Simulation summary

The (Si(Ga) + Va(Ga)) complex in indium gallium zinc oxide in P2/m (Ga and Zn ordered in rows, charge -1, spin 1/2, about C1 symmetry, nucleus: Si with 4 O at 1.60 to 1.68 Å, part of the defect, 5.35 Å from the atom with the most spin) was studied in r2SCAN on HSE06 geometries (remark: this charge is never the stable one; the isotropic part lacks core polarization), where its isotropic part of the ²⁹Si hyperfine tensor equals 0.09 MHz and its ²⁹Si anisotropic hyperfine parameter b (with A∥ = a + 2b) equals -0.08 MHz.
Within r²SCAN, the point defect Hf(i) in monoclinic hafnium dioxide (net spin 0 μB at charge +4 and 1 μB at charge +3) (remark: such barriers missed their lab check, and real ones can be far lower) is found to have an activation barrier for capture of an electron at charge +4, Marcus model of 0.53 eV.
An In atom (bonded to 6 O; 2.66 Å from the defect) at interstitial H (charge +1; as a hydroxyl; nearest metals Ga at 2.4 Å, In at 2.4 Å, In at 2.7 Å, Zn at 2.8 Å and Zn at 3.0 Å) in non-crystalline In–Ga–Zn oxide with [In]:[Ga]:[Zn] = 2:1:2 was studied in r²SCAN (remark: not checked against measurements; a learned potential made the glass; without the cell's charged background, about 0.2 eV higher per unit of positive charge; with the core hole its sign may differ), where its initial-state indium 1s core-electron binding energy minus its mean value in the film without defects equals -0.02 eV and its initial-state indium 1s core-electron binding energy minus that of the same atom without the defect equals 0.26 eV.
The reaction O-H* + WF6 → O-WF5* + HF at a full inhibitor layer of acetic acid (bound by AcOH + OH* → C2H3O2* + H2O; 3.4 per nm²) on amorphous SiO2 with 4.1 OH per nm² (1.45 nm² cell, gas at 10 Pa) was studied in transition-state theory on HSE06-D3(BJ)//r2SCAN+rVV10 (remark: not checked against measurements; one patch of a glass that a learned potential made; the slab has a lower form; with estimated vibrations), where its log10 of the site-normalized net reaction rate in s⁻¹ at 250 °C, with competing channels neglected equals -17.4, its log10 of the site-normalized net reaction rate in s⁻¹ at 400 °C, with competing channels neglected equals -13.8 and its log10 of the site-normalized net reaction rate in s⁻¹ at 550 °C, with competing channels neglected equals -11.4.
Within ωB97M-V//ωB97X-D3(BJ), the gas-phase dissociative ionization e⁻ + IrCp(CO)2 → Ir(CO)2 + Cp⁺ + 2 e⁻ (remark: not checked against measurements) is found to have a thermochemical threshold at 0 K of 12.33 eV.
Within ωB97M-V//r2SCAN+rVV10 with a CCSD(T) cluster correction, the etch step (*Si)2(*SiH)SiH + HF(g) → (*Si)2SiHF + *SiH2 (HF breaking the Si-Si dimer bond) on Si(100)-(2×1), with one H on each dimer atom (1.18 nm² cell) (remark: r2SCAN+rVV10 missed its lab check on barriers) is found to have an energy barrier from the adsorbed state of 1.83 eV, an ETS relative to the separated reactants of 1.64 eV, an activation barrier in the reverse direction of 2.86 eV and an overall activation barrier (maximum energy increase from any state to a subsequent one) of 1.83 eV.
Within ωB97M-V//r2SCAN+rVV10, SiH2(NMe2)2 adsorbed on fluorinated α-Al2O3(0001), with 15.3 bridging F per nm² (coverage 0.73 per nm², intact) (remark: not checked against measurements) is found to have an adsorption energy E_ads (negative = exothermic) of -0.46 eV.
Within scalar-relativistic r2SCAN, a two-atom system of uncharged Y and Sb in free space (lowest electronic state found, spin-unrestricted) is found to have an expectation value of the S² operator with the atoms 1.3 Å apart of 2.01, an expectation value of the S² operator with the atoms 1.4 Å apart of 2.01, an expectation value of the S² operator with the atoms 1.5 Å apart of 2.01, an expectation value of the S² operator with the atoms 1.6 Å apart of 2.01, an expectation value of the S² operator with the atoms 1.8 Å apart of 0.74 and an expectation value of the S² operator with the atoms 2 Å apart of 0.35.
The removal of one surface atom as SnF4(g) on hydroxylated rutile SnO2(110), with 4.7 terminal OH and 4.7 bridging OH per nm², after replacing 9.3 OH per nm² by F (1.29 nm² cell) was studied in r2SCAN+rVV10 (remark: not checked against measurements; an upper bound; sensitive to the slab's thickness), where its ΔE_rem (minimum over sites found, any ligands supplied by the surface) equals 7.45 eV.
Methoxo(methyl)bis(methylcyclopentadienyl)hafnium adsorbed on a full inhibitor layer of acetylacetone (enol) (bound by Hacac → C5H7O2* + ½ H2; 2.7 per nm²) on W(110) (clean surface) (1.48 nm² cell) was studied in transition-state theory on r2SCAN+rVV10 (remark: not checked against measurements; with estimated vibrations), where its Arrhenius activation energy of molecular desorption at 250 °C equals 0.71 eV, its log10(A_des / s⁻¹) for molecular desorption at 250 °C equals 18.8, its log10 k_des (k_des in s⁻¹) for desorption of the intact molecule at 150 °C equals 10.3, its log10 k_des (k_des in s⁻¹) for desorption of the intact molecule at 250 °C equals 11.9 and its log10 k_des (k_des in s⁻¹) for desorption of the intact molecule at 350 °C equals 13.0.
Within rev-vdW-DF2, AlCl(ads) on θ-phase CuAl2(001), Al termination (1.46 nm² cell) (remark: not checked against measurements; lies above a mixture of thinner and denser layers in rev-vdW-DF2) is found to have an E_ads per adsorbate at 5.5 nm⁻² (average, negative = bound) of -1.88 eV and an E_ads per adsorbate at 6.8 nm⁻² (average, negative = bound) of -1.86 eV.
CH3C(CH2)CH2 adsorbed on the Mo/N-terminated (001) surface of β-Mo2N was studied in optB88-vdW//rev-vdW-DF2 (remark: the same calculation in rev-vdW-DF2 missed its lab check), where its E_form using CH4 gas and H2 gas as references equals 1.89 eV.
a free-standing (100) film of 6 cation layers cut from polar orthorhombic (Pca21) HfO2 (polar axis c, 1×2 cell, bare, doped with 1 Ti for Hf per 51 Å² cell, dopants in the outermost cation layer) was studied in r2SCAN+rVV10 (remark: not checked against measurements), where its ⟨ECoN⟩ of Ti equals 4.2, its average Ti bond length equals 1.870 Å, its mean Ti Bader charge equals 2.25 e and its mean Δ(bond vector) far from dopants equals 0.01 Å.
The point defect F(i) in monoclinic zirconium oxide (in its lowest form at each charge) was studied in DD-r2SCAN (remark: not checked against measurements), where its Ω_rel for q = -1 with EF at the valence-band maximum equals 3.5 Å³, its V_rel (q = -1, EF = CBM) equals 3.2 Å³, its change in formation energy per unit tensile biaxial strain in the (001) plane for charge state -1 with the Fermi level at the valence band maximum equals 11 meV/% and its dE^f/dε under [100] uniaxial tension, charge state -1, EF = EV equals -14 meV/%.
the gas-phase ion-pair formation e⁻ + IrMe2 → IrMe⁺ + CH3⁻ + e⁻ was studied in ωB97M-V//ωB97X-D3(BJ) (remark: not checked against measurements), where its thermochemical threshold at 0 K equals 10.85 eV.
Within rev-vdW-DF2, an ordered monolayer of the carboxylic acid C7H6O2 (R-COOH → RCOO* + ½ H2, R = phenyl) on adsorbate-free Ru(0001) surface (4.54 molecules per nm², 2 per cell) (remark: not checked against measurements) is found to have a ΔE_rxn per molecule (vs uncoated surface + gas, negative if favourable) of -1.69 eV, a monolayer formation energy per unit area from the uncoated surface and the gas (negative if favourable) of -7.7 eV/nm² and a φ (uncoated substrate) of 5.33 eV.
Within PBEsol, a random distribution of interstitial hydrogen in nickel monosilicide in Pnma (12.0 per 100 lattice sites) is found to have a density of states at the Fermi level of 0.31 states/(eV atom).
Within PBEsol on HSE06 geometries, the point defect Va(Si) in 4H-carborundum (4H polytype, charge -2, spin 1, on the quasi-cubic site of Si, about Cs symmetry) (remark: not fully relaxed) is found to have a net spin magnetization summed over all C sites of 1.85 electrons and a net spin magnetization summed over all Si sites of 0.15 electrons.
Within HSE06 ΔSCF on r2SCAN+rVV10 geometries, a surface As atom (bonded to 3 Ga, and to Si of the adsorbate; 0.4 Å below the adsorbate-free surface's top heavy atom) beside reacted SiH2Cl2 (split into ClH2Si (on As) and Cl (on Ga)) on clean (110) surface of GaAs (coverage 0.74 per nm²) (remark: its lab check passed, but had no case like this; other products may be lower) is found to have an As 3d5/2 core-level shift with respect to the substrate line of 0.54 eV.
Y on the Hf sublattice paired with a missing O atom at the 180° ferroelectric domain wall on (010) in polar orthorhombic (Pca2₁) Hf0.5Zr0.5O2 (with the tetragonal pattern kept and the polar layers in register, cations ordered in planes that alternate along c, charge +1, defect at (0, 0, 0) and (-0.25, -0.25, 0.25) of the non-polar parent's cell, 3-fold O site, one defect per 53 Å² of wall, wall moving with oxygen staying in its cation tetrahedron) was studied in LDA on r2SCAN+rVV10 geometries (remark: not checked against measurements), where its DW migration barrier, defect-free, same wall area equals 0.080 eV.
an intact O2 molecule in the interstitial space of amorphous In–Ga–Zn oxide (In/Ga/Zn = 5/1/6) (at a site beside a void where it rests at charge 0 as a triplet O2 molecule, with O bonded to no metal, and O bonded to no metal, Fermi level at the conduction band minimum, against O2 gas) was studied in HISS (remark: a learned potential made the glass; not checked against measurements, and a related check on crystals missed; without dispersion; one site in one model), where its energy required to form the defect in charge state 0 equals 1.29 eV and its energy required to form the defect in charge state -1 equals -0.03 eV.
the gas-phase ion-pair formation e⁻ + Co(SiH3)(CO)3 → Co(CO)3⁺ + SiH3⁻ + e⁻ was studied in B2GP-PLYP-D3(BJ)//ωB97X-D3(BJ) (remark: not checked against measurements; the double hybrid and the other functionals disagree), where its thermochemical threshold at 0 K equals 9.88 eV.
The point defect Va(Al) in AlCu in C2/m (cell with β = 125°) was studied in r²SCAN (remark: not checked against measurements; its lowest form is Cu vacancy plus Cu on Al's site), where its activation volume of migration along the b axis equals 3.2 Å³, its Vineyard prefactor for migration along b equals 5.0 THz and its unstable-mode frequency (magnitude) at the saddle point for diffusion along the b axis equals 3.1 THz.
N_O in amorphous In-Ga-Zn-O (In:Ga:Zn = 1:3:2) (at an O site originally bonded to Ga at 1.87 Å, In at 2.07 Å, In at 2.07 Å) was studied in HSE06 (remark: a learned potential made the glass; not checked against measurements, and a related check on crystals missed; the RPA puts such levels lower in energy; one site in one model), where its (+/-) level's depth below the conduction band minimum equals 1.28 eV.